Simulation summary

orthorhombic Li2MnBr4 in #65 | r2SCAN+U | maximum integrated spin magnetization within an atomic sphere 4.57 Bohr magnetons
CoNb4S8 in P63/mmc | r2SCAN meta-GGA | maximum integrated spin magnetization within an atomic sphere 2.04 Bohr magnetons | splitting between spin-up and spin-down bands averaged over the top 1 eV of filled states 0.017 eV | average spin splitting within 1 eV above the conduction band minimum 0.014 eV | maximum current spin polarization 0.0 % | energy by which the best altermagnetic configuration is favored over the best non-altermagnetic one 15 meV per magnetic atom
W2Cr3B4 in P21/c | r2SCAN meta-GGA | maximum integrated spin magnetization within an atomic sphere 0.70 Bohr magnetons | energy by which the best altermagnetic configuration is favored over the best non-altermagnetic one -1.8 meV per magnetic atom
orthorhombic NbMnAl in #74 | r2SCAN meta-GGA | maximum integrated spin magnetization within an atomic sphere 3.09 Bohr magnetons | energy by which the best altermagnetic configuration is favored over the best non-altermagnetic one -31 meV per magnetic atom
CsKMnBr4 in P21/m | r2SCAN+U+rVV10 | maximum integrated spin magnetization within an atomic sphere 4.38 Bohr magnetons
cubic ScMnZn4 in #216 | r2SCAN meta-GGA | maximum integrated spin magnetization within an atomic sphere 3.94 Bohr magnetons
tetragonal ThMn12 in #119 | r2SCAN meta-GGA | maximum integrated spin magnetization within an atomic sphere 3.80 Bohr magnetons | energy by which the best altermagnetic configuration is favored over the best non-altermagnetic one -14 meV per magnetic atom
hexagonal Th7Fe3 in #186 | r2SCAN meta-GGA | maximum integrated spin magnetization within an atomic sphere 1.01 Bohr magnetons | splitting between spin-up and spin-down bands averaged over the top 1 eV of filled states 0.018 eV | average spin splitting within 1 eV above the conduction band minimum 0.017 eV | maximum current spin polarization 0.0 % | energy by which the best altermagnetic configuration is favored over the best non-altermagnetic one 5.4 meV per magnetic atom